Q: What does DFT-HSE06 give for the (W_{Hf} + La_{Zr}) complex in HfZrO4 (HZO) [Pc] (atomically ordered alloy, global-minimum geometry for each charge state q) (remark: the supercell may bias an open shell's anisotropy; not checked against measurements)?
A: The defect level E(+1/0) − Ev, hydrostatic strain with ΔV/V₀ = -1.5% is 3.191 eV, the defect level E(+1/0) − Ev, hydrostatic strain with ΔV/V₀ = +1.5% is 3.227 eV, the CTL (+1/0) referenced to the valence band edge, -2% in-plane biaxial strain on (001) is 3.166 eV, the CTL (+1/0) referenced to the valence band edge, +2% in-plane biaxial strain on (001) is 3.330 eV, the ε(+1/0) − E_VBM under [100] uniaxial stress at -1% strain is 3.146 eV and the ε(+1/0) − E_VBM under [100] uniaxial stress at +1% strain is 3.258 eV.